Computed values

1. CuAl2-type iron distannide, (101) surface: RPBE E_ads(H) from RPBE 0.12 eV, E_ads(S) from RPBE -0.59 eV, difference in energy of adsorption (H minus S) at the GGA-RPBE level 0.71 eV
2. ScAg2Cd (No. 225), (111) surface: r2SCAN meta-GGA surface energy σ 1.29 J/m2
3. IrVO5 (C2/c): r2SCANh maximum local magnetic moment 0.54 μ_B, magnetisation μ0M 0.00 T
4. TaNb6In (No. 200): r2SCAN meta-GGA volume 18.5 Å3/atom
5. Ba2Sn3S8 (C2/m): r2SCAN meta-GGA E_f -1.08 eV/atom
6. OsS2 (Pnnm): r2SCAN meta-GGA net magnetic moment μ 0.00 Bohr magnetons per atom
7. Ho2Ir2Zn (No. 71): r2SCAN meta-GGA mass density 13.27 g/cm3, energy above the lowest-energy combination of other phases -37 meV per atom, N(EF) 0.44 per eV per atom
8. MgGa2SiN4 (No. 121), neutral N monovacancy, N-rich: r2SCAN meta-GGA E_form 4.77 eV
9. Al2SeO6 (No. 58): r2SCAN+rVV10 E_f -2.15 eV/atom
10. yttrium oxyselenide (No. 164): derived from HSE06, and from the study of doping limits (r2SCAN, against HSE06's band edges) doping-limit window width 4.34 eV
11. Mo2Al (No. 164): r2SCAN meta-GGA volume 15.3 Å3/atom
12. perovskite gadolinium scandate: HSE06 hybrid DFT calculated energy gap 6.22 eV